Simulation summary

We ran LAK on r2SCAN geometries on a Ga atom (bonded to 4 O; 2.65 Å from the defect) at an O vacancy (charge 0; the missing O was bonded to 1 In, 1 Ga and 2 Zn; nearest metals In at 1.7 Å, Zn at 1.9 Å, Zn at 2.1 Å, Ga at 2.6 Å and In at 3.3 Å) in non-crystalline InGaZnO$_{4}$ (remark: such values missed their lab check; a learned potential made the glass; the sign means little, as η is near 1) and found that its ⁷¹Ga QCC (C_Q) is 22.8 MHz.